Computed values

Formula; Symmetry; Case; Theory; Remark; Substitution energy [eV]
Mo2SSe2Te; P3m1; P substituting for Te (site 2 of 2), 1 in 6; r²SCAN+D3(BJ); -; 0.16
CuPt-ordered Ga0.5Al0.5As; -; cadmium atom occupying a gallium lattice site, site fraction 1/7; SCAN; doubtful: it includes the strain energy of another functional's geometry; 1.30
ordered Ba0.5Sr0.5CaNCl; R3m; selenium atom occupying a chlorine lattice site (next to 3 Ca and 3 Sr), site fraction 1/8; SevenNet-l3i5 (machine-learned potential); -; 1.11
CrF3; R-3c; hydrogen atom occupying a fluorine lattice site, site fraction 1/24; vdW-DF2; doubtful: it includes the strain energy of another functional's geometry; 4.19
Nb2CP MAX phase; -; scandium atom occupying a niobium lattice site, site fraction 1/16; r²SCAN; -; -0.92
6H-ZnS; -; lithium atom occupying a zinc lattice site (site 2 of 3), site fraction 1/18; PET-OMat-S (machine-learned potential); -; 0.00
ordered Ti0.5Zr0.5N; R-3m; oxygen atom occupying a nitrogen lattice site, site fraction 1/14; GGA-PBE; -; -1.73
BaMn2P2; I4/mmm; As substituting for P, 1 in 10; GGA-PBEsol; -; 0.68
Nb4VSe8; P6_3/mmc; iodine atom occupying a selenium lattice site (3-fold site), site fraction 1/16; r²SCAN; -; 0.66
ZrCl3; P63/mcm; S substituting for Cl, 1 in 18; LDA; doubtful: it includes the strain energy of another functional's geometry; 0.44
LuVS4; I4_1/amd; titanium atom occupying a vanadium lattice site, site fraction 1/6; GGA-PBEsol; -; -0.22
ThNiIn; P31m; aluminum atom occupying an indium lattice site, site fraction 1/9; GGA-PBEsol; -; -0.26
D019 Ti3Ga; P63/mmc; In substituting for Ga, 1 in 6; WC; doubtful: it includes the strain energy of another functional's geometry; 0.79
ordered SnS1.5Te0.5; Ima2; antimony atom occupying a tin lattice site (next to 4 S and 2 Te), site fraction 1/8; GGA-PBE; -; 0.54
ordered Cd0.5Zn0.5Se0.5S0.5; Pmm2; arsenic atom occupying a sulfur lattice site, site fraction 1/8; r²SCAN; -; 2.47
Ga3AlN4; Pm; Mn substituting for Al, 1 in 4; MACE-MPA-0 (machine-learned potential); -; 3.28